With MACE-MPA-0 (machine-learned potential), we obtain for ordered Mg0.25Zn0.75Se0.25S0.25Te0.5 (No. 8) (remark: without LO-TO splitting) a highest optical phonon frequency at Γ of 298 cm^-1. With DFT (PBEsol), we obtain for Sn3Pd7 (No. 12) (remark: without LO-TO splitting) a highest optical phonon frequency at Γ of 201 cm^-1.